DFT results

CoMnNbHf (F-43m, no. 216) was studied in SevenNet-0 (machine-learned potential), where its lowest optical phonon at the zone centre (negative if imaginary) equals 91.81 cm⁻¹.